Relaxed structures from a DFT study of these cases:
- HfCl4 adsorbed on a full inhibitor layer of butyl(dimethylamino)dimethylsilane (bound by SiMe2(nBu)(NMe2) → SiC8H20N* + ½ H2; 1.9 per nm²) on bare Ru(0001)
- the reaction HfCl4 → HfCl3* + Cl* at a full inhibitor layer of butyl(dimethylamino)dimethylsilane (bound by SiMe2(nBu)(NMe2) → SiC8H20N* + ½ H2; 1.9 per nm²) on bare Ru(0001)
- the reaction HfCl4 → HfCl4* (between the inhibitors) at a full inhibitor layer of butyl(dimethylamino)dimethylsilane (bound by SiMe2(nBu)(NMe2) → SiC8H20N* + ½ H2; 1.9 per nm²) on bare Ru(0001)
- HfCl4 adsorbed on a full inhibitor layer of butyl(dimethylamino)dimethylsilane (bound by SiMe2(nBu)(NMe2) → SiC8H20N* + ½ H2; 1.9 per nm²), less one molecule per cell, on bare Ru(0001)

They can include metastable forms and reference structures, such as a clean host or a free molecule. Learned potentials proposed many of the starting structures, and made any amorphous part.

A slab (C16Cl4H40HfN2Ru100Si2), relaxed in r2SCAN+rVV10 with the first 50 atoms held:
165
Lattice="13.485 0 0 -6.7425 11.6784 0 0 0 27.5" pbc="T T F"
Ru 0 1.557 6
Ru 2.697 1.557 6
Ru 5.394 1.557 6
Ru 8.091 1.557 6
Ru 10.788 1.557 6
Ru -1.349 3.893 6
Ru 1.348 3.893 6
Ru 4.045 3.893 6
Ru 6.742 3.893 6
Ru 9.439 3.893 6
Ru -2.697 6.229 6
Ru 0 6.229 6
Ru 2.697 6.229 6
Ru 5.394 6.229 6
Ru 8.091 6.229 6
Ru -4.046 8.564 6
Ru -1.349 8.564 6
Ru 1.348 8.564 6
Ru 4.045 8.564 6
Ru 6.742 8.564 6
Ru -5.394 10.9 6
Ru -2.697 10.9 6
Ru 0 10.9 6
Ru 2.697 10.9 6
Ru 5.394 10.9 6
Ru 1.348 0.779 8.126
Ru 4.045 0.779 8.126
Ru 6.742 0.779 8.126
Ru 9.439 0.779 8.126
Ru 12.136 0.779 8.126
Ru 0 3.114 8.126
Ru 2.697 3.114 8.126
Ru 5.394 3.114 8.126
Ru 8.091 3.114 8.126
Ru 10.788 3.114 8.126
Ru -1.349 5.45 8.126
Ru 1.348 5.45 8.126
Ru 4.045 5.45 8.126
Ru 6.742 5.45 8.126
Ru 9.439 5.45 8.126
Ru -2.697 7.786 8.126
Ru 0 7.786 8.126
Ru 2.697 7.786 8.126
Ru 5.394 7.786 8.126
Ru 8.091 7.786 8.126
Ru -4.046 10.121 8.126
Ru -1.349 10.121 8.126
Ru 1.348 10.121 8.126
Ru 4.045 10.121 8.126
Ru 6.742 10.121 8.126
Ru 5.391 1.555 10.246
Ru -1.349 3.89 10.246
Ru 6.745 3.885 10.232
Ru -2.694 6.219 10.235
Ru 5.38 6.235 10.215
Ru 4.034 8.56 10.25
Ru -5.393 10.903 10.239
Ru -0.001 10.898 10.231
Ru 2.692 10.905 10.246
Ru 0.005 1.546 10.262
Ru 2.694 1.552 10.264
Ru 8.094 1.555 10.259
Ru 10.8 1.555 10.259
Ru 1.35 3.889 10.258
Ru 4.046 3.893 10.254
Ru 9.421 3.89 10.274
Ru 0 6.234 10.268
Ru 2.686 6.226 10.25
Ru 8.098 6.229 10.263
Ru -4.061 8.558 10.252
Ru -1.333 8.56 10.251
Ru 1.343 8.564 10.252
Ru 6.752 8.566 10.269
Ru -2.688 10.902 10.257
Ru 5.404 10.912 10.255
Ru 6.743 0.738 12.281
Ru 1.368 0.775 12.299
Ru 4.034 0.807 12.316
Ru 9.419 0.753 12.285
Ru 0.015 3.128 12.292
Ru 2.693 3.111 12.31
Ru 5.359 3.131 12.292
Ru 10.806 3.111 12.275
Ru -1.316 5.43 12.279
Ru 1.367 5.424 12.298
Ru 4.033 5.44 12.305
Ru 6.682 5.441 12.278
Ru -2.687 7.797 12.271
Ru 2.692 7.754 12.288
Ru 5.382 7.774 12.295
Ru -4.029 10.133 12.299
Ru -1.387 10.088 12.327
Ru 1.34 10.146 12.279
Ru 4.037 10.098 12.292
Ru 6.676 10.114 12.334
Ru 12.144 0.811 12.408
Ru 8.057 3.078 12.356
Ru 9.496 5.414 12.353
Ru 0.048 7.797 12.411
Ru 8.085 7.779 12.382
C -2.453 9.263 14.014
C 5.434 9.632 14.052
H -2.747 8.15 14.15
H 4.298 9.855 14.166
H -3.345 9.784 14.433
H 5.511 8.62 14.5
H 4.928 1.024 14.613
Hf 7.476 5.317 14.648
H 9.994 0.191 14.738
N 12.032 0.828 14.702
H 10.242 1.952 14.726
N 0.11 7.961 14.732
Cl 7.562 2.813 14.816
Cl 9.98 5.081 14.787
H 2.186 7.547 14.781
H 1.778 9.28 14.827
H -5.154 11.662 14.848
H -1.15 2.909 14.901
H 0.528 5.897 14.887
Cl 8.051 7.735 14.905
H 0.276 11.261 14.896
H 0.339 1.95 14.96
H -1.195 6.303 14.98
C 10.623 1.006 15.121
C 1.48 8.291 15.183
C -0.706 1.977 15.269
C -0.196 6.618 15.281
Si -1.095 9.227 15.311
Si 5.981 10.926 15.299
H -2.961 11.635 15.417
H 3.038 2.329 15.539
C 4.515 0.747 15.604
C -5.697 11.181 15.668
C -0.215 10.823 15.776
H -5.228 10.212 15.851
H 10.53 1.036 16.214
C 3.826 1.96 16.203
Cl 5.665 5.513 16.18
H 1.554 8.262 16.28
H -0.763 1.978 16.367
H 4.535 2.777 16.352
H -0.135 6.615 16.377
C 5.654 0.208 16.462
H 0.59 10.54 16.466
H 1.161 0.113 16.568
H -2.431 7.653 16.727
H 6.296 1.047 16.751
H 4.085 10.286 16.754
H 5.861 8.44 16.915
C -1.892 8.59 16.885
C 5.149 10.495 16.932
H 3.375 1.72 17.17
H -2.625 9.33 17.218
H -1.502 11.487 17.396
C 5.796 9.283 17.613
H 5.178 11.355 17.615
H -1.178 8.447 17.701
H 6.83 9.523 17.888
H 4.029 8.531 18.569
H 5.839 6.81 18.89
C 5.045 8.824 18.859
H 4.935 9.671 19.546
C 5.735 7.664 19.562
H 6.736 7.95 19.893
H 5.176 7.337 20.441

A slab (C16Cl4H40HfN2Ru100Si2), relaxed in r2SCAN+rVV10 with the first 50 atoms held:
165
Lattice="13.485 0 0 -6.7425 11.6784 0 0 0 27.5" pbc="T T F"
Ru 0 1.557 6
Ru 2.697 1.557 6
Ru 5.394 1.557 6
Ru 8.091 1.557 6
Ru 10.788 1.557 6
Ru -1.349 3.893 6
Ru 1.348 3.893 6
Ru 4.045 3.893 6
Ru 6.742 3.893 6
Ru 9.439 3.893 6
Ru -2.697 6.229 6
Ru 0 6.229 6
Ru 2.697 6.229 6
Ru 5.394 6.229 6
Ru 8.091 6.229 6
Ru -4.046 8.564 6
Ru -1.349 8.564 6
Ru 1.348 8.564 6
Ru 4.045 8.564 6
Ru 6.742 8.564 6
Ru -5.394 10.9 6
Ru -2.697 10.9 6
Ru 0 10.9 6
Ru 2.697 10.9 6
Ru 5.394 10.9 6
Ru 1.348 0.779 8.126
Ru 4.045 0.779 8.126
Ru 6.742 0.779 8.126
Ru 9.439 0.779 8.126
Ru 12.136 0.779 8.126
Ru 0 3.114 8.126
Ru 2.697 3.114 8.126
Ru 5.394 3.114 8.126
Ru 8.091 3.114 8.126
Ru 10.788 3.114 8.126
Ru -1.349 5.45 8.126
Ru 1.348 5.45 8.126
Ru 4.045 5.45 8.126
Ru 6.742 5.45 8.126
Ru 9.439 5.45 8.126
Ru -2.697 7.786 8.126
Ru 0 7.786 8.126
Ru 2.697 7.786 8.126
Ru 5.394 7.786 8.126
Ru 8.091 7.786 8.126
Ru -4.046 10.121 8.126
Ru -1.349 10.121 8.126
Ru 1.348 10.121 8.126
Ru 4.045 10.121 8.126
Ru 6.742 10.121 8.126
Ru 5.39 1.554 10.248
Ru -1.346 3.892 10.248
Ru 6.745 3.884 10.238
Ru -2.691 6.217 10.225
Ru 5.382 6.233 10.216
Ru -4.064 8.558 10.245
Ru -1.333 8.559 10.245
Ru 4.033 8.562 10.247
Ru -5.396 10.906 10.234
Ru -0.003 10.9 10.236
Ru 2.693 10.909 10.249
Ru 0.006 1.549 10.261
Ru 2.692 1.555 10.26
Ru 8.092 1.555 10.258
Ru 10.8 1.556 10.262
Ru 1.35 3.893 10.259
Ru 4.047 3.894 10.255
Ru 9.422 3.89 10.27
Ru 0.001 6.238 10.277
Ru 2.686 6.228 10.251
Ru 8.094 6.227 10.265
Ru 1.344 8.562 10.251
Ru 6.752 8.566 10.268
Ru -2.692 10.903 10.254
Ru 5.402 10.914 10.253
Ru 6.731 0.745 12.289
Ru 1.37 0.774 12.295
Ru 4.037 0.809 12.31
Ru 9.42 0.756 12.285
Ru 0.017 3.13 12.294
Ru 2.7 3.111 12.311
Ru 5.36 3.116 12.299
Ru 10.809 3.113 12.274
Ru -1.314 5.44 12.284
Ru 1.368 5.433 12.306
Ru 4.037 5.443 12.306
Ru 6.682 5.431 12.288
Ru 9.502 5.422 12.341
Ru -2.691 7.795 12.259
Ru 2.693 7.752 12.286
Ru 5.382 7.778 12.297
Ru -4.029 10.127 12.297
Ru -1.401 10.096 12.325
Ru 1.342 10.15 12.278
Ru 4.041 10.102 12.291
Ru 6.679 10.115 12.329
Ru 12.154 0.809 12.408
Ru 8.067 3.076 12.366
Ru 0.048 7.82 12.417
Ru 8.08 7.776 12.38
C -2.551 9.248 13.974
C 5.441 9.616 14.042
H -2.821 8.131 14.126
H 4.313 9.864 14.166
H -3.462 9.764 14.373
H 5.506 8.6 14.485
Hf 7.584 5.288 14.638
N 12.116 0.817 14.703
Cl 10.126 5.174 14.74
H 1.553 9.738 14.734
H 4.15 0.154 14.841
H 10.053 0.273 14.768
H 10.384 2.017 14.77
Cl 7.852 2.818 14.834
H 2.225 8.09 14.839
N 0.108 8.172 14.751
H 0.47 1.867 14.932
H -0.979 2.886 14.872
Cl 8.038 7.722 14.903
H -5.08 11.569 14.898
H 0.825 6.202 14.975
H -0.114 11.521 14.98
C 10.725 1.051 15.15
H -0.934 6.356 15.116
C -0.569 1.94 15.248
C 1.405 8.743 15.172
Si -1.24 9.299 15.302
Si 6.019 10.893 15.298
H 5.384 2.164 15.41
H 2.894 2.268 15.38
C 0.016 6.825 15.369
C -5.661 11.102 15.699
C -0.774 11.068 15.731
C 4.658 0.193 15.822
H -5.219 10.127 15.905
H 10.652 1.075 16.244
C 4.804 1.664 16.19
Cl 5.82 5.364 16.227
H -0.617 1.96 16.346
C 3.452 2.351 16.32
H 1.462 8.829 16.268
H 3.569 3.413 16.54
H 0.114 6.882 16.46
H -2.773 11.394 16.53
H 1.182 0.036 16.601
H -2.395 7.557 16.682
H 4.091 10.304 16.737
H -0.245 11.104 16.692
H 5.78 8.384 16.885
C -1.97 8.547 16.857
C 5.16 10.47 16.92
H 5.38 1.768 17.117
H 2.848 1.898 17.113
H -2.781 9.191 17.207
C 5.759 9.225 17.588
H 5.221 11.319 17.614
H -1.24 8.471 17.668
H 6.806 9.417 17.853
H 3.97 8.551 18.561
H 5.704 6.746 18.849
C 5.002 8.794 18.839
C 5.647 7.599 19.528
H 4.94 9.641 19.533
H 6.664 7.836 19.846
H 5.085 7.292 20.411
